ordered Sn0.25Si0.75Pb (Amm2) by r2SCAN meta-GGA → average distance from Pb to its 4 nearest neighbors 2.888 angstrom
Mg2SnPbPAs3 (P1) by r2SCAN meta-GGA → average distance from Pb to its 4 nearest neighbors 2.691 angstrom
ordered Sn1.5Si1.5Pb (Amm2) by r2SCAN meta-GGA → average distance from Pb to its 4 nearest neighbors 2.801 angstrom
ordered CdPbP0.5Sb1.5 (C2) by r2SCAN meta-GGA → average distance from Pb to its 4 nearest neighbors 2.855 angstrom